Simulation summary

compound & space group & method & computed band-gap energy [eV] \\
\hline
antifluorite Li₂Se & - & HSE06 & 3.81 \\
ZnCl2 & R-3m & HSE06 & 5.71 \\